formula  space group  system  theory  surface energy [J/m²]
Bi(N3)3 (bismuth triazide)  P-1  (1-11) surface  r2SCAN  0.20